First-principles data

SevenNet-0 (machine-learned potential) run on tetragonal SnCdS2 (P4/mmm) finished: heat of formation = -0.44 eV atom⁻¹